Calculated properties

- Hf1 Os1 P1 (No. 189): r2SCAN (remark: not checked against measurements; the lattice has imaginary phonons at 295 K in one or more functionals) total Fermi surface area, summed over both spins 19.2 Å⁻², Fermi velocity averaged over the Fermi surface 3.39 ×10⁵ m/s, density of states at the Fermi level 0.687 states/(eV atom)